At the r²SCAN+rVV10 with HSE06 band edges level, a film of tetragonal BaSrTi2O6(110) [perovskite (100)] on rhombohedral TlBiS2(01-12) shows a valence band step from the substrate to the film of -2.53 eV.
According to DFT (r2SCAN), oxygen on an interstitial interface site of a NiSi(101) film on Si(111) (0.97 × 10¹⁴ atoms per square centimeter) (remark: another sort of site lies lower; an idealized interface; this method failed its lab check) has an E(impurity at interface) − E(impurity in bulk Si) of -0.58 eV, a segregation energy from bulk NiSi of -3.17 eV and an n-SBH shift relative to the undoped interface of -0.01 eV.
According to r²SCAN+rVV10 with HSE06 band edges, the tetragonal Zr5Te4(100)/cubic GaN(110) interface (remark: this method failed a lab check: a barrier's change between two metals on one substrate) has an n-SBH of 0.42 eV and a p-SBH of 2.58 eV.
According to DFT (r2SCAN), Cd solute in Ru has a change in stacking fault energy per unit solute concentration of -46.977 mJ/m² per at.%, a stacking-fault energy γ_SF of the unalloyed metal of 702.062 mJ/m² and a volume misfit of the solute atom of 4.972 Å^3.